DFT results

orthorhombic Al4As3Sb in #25, Se incorporated on the Sb sublattice, substitution level 1/4
functional: DFT-PBEsol
energy of substitution: -0.38 eV

triclinic Ga3AlAs2P2 in #1, Pb incorporated on the Ga sublattice (site 3 of 3), substitution level 1/12
functional: DFT (LDA)
remark: doubtful: it includes the strain energy of another functional's geometry
energy of substitution: 2.03 eV

TaS2, P incorporated on the S sublattice in a sheet, substitution level 1/24
functional: DFT-PBEsol
remark: doubtful
energy of substitution: 1.54 eV

tetragonal RuNiAgAl2 in #107, Cd incorporated on the Ag sublattice, substitution level 1/5
functional: PET-OMat-S (machine-learned potential)
energy of substitution: -0.03 eV

monoclinic In2Al2P3As in #6, Te incorporated on the As sublattice, substitution level 1/4
functional: DFT-PBE
remark: doubtful: it includes the strain energy of another functional's geometry
energy of substitution: 0.96 eV

trigonal In2GaTe2Se in #156, Ge incorporated on the Ga sublattice, substitution level 1/4
functional: optB88-vdW
remark: doubtful: it includes the strain energy of another functional's geometry
energy of substitution: 0.42 eV

Ga5P2As3 in R3m, C substituting for P (site 2 of 2), 1 in 8
functional: PET-MAD-S 1.6+D3(BJ) (machine-learned potential)
energy of substitution: 2.66 eV

monoclinic PdPtGe in #8, Pb incorporated on the Ge sublattice (next to 4 Pd and 5 Pt), substitution level 1/9
functional: PET-OMat-S (machine-learned potential)
energy of substitution: 1.88 eV